Calculated properties

With HSE06 on r2SCAN geometries, we obtain for an O atom (bonded to 1 In, 1 Ga and 1 Zn at 1.80 to 2.13 Å) in a-InGaZnO₄ at a low density of 4.75 g/cm³ (defect-free, melt-quenched sample 7) (remark: such values missed their lab check; a learned potential made the glass) a ¹⁷O C_Q of -5.10 MHz. With PBEsol ΔSCF on r2SCAN+rVV10 geometries, we obtain for a Hf atom (in C3H9HfNO; bonded to O and N, and to 2 O of the surface) of the adsorbed product of the step (O)2Hf(NEtMe)2* + H2O → (O)2Hf(NEtMe)(OH)* + HNEtMe (earlier: Hf(NEtMe)4 binds at O-H and loses NEtMe as HNEtMe, then the grafted group loses NEtMe as HNEtMe to another O-H) on amorphous SiO2 with 4.1 OH per nm² (coverage 0.69 per nm²) (remark: not checked against measurements; one small patch, and a learned potential made the glass; the surface is metastable, as it has a lower form; the product may have lower forms; less sure for a transition metal in a compound) a ΔBE(Hf 4f7/2) vs. Hf bonded to 4 N in Hf(NEtMe)4(g) of 1.91 eV.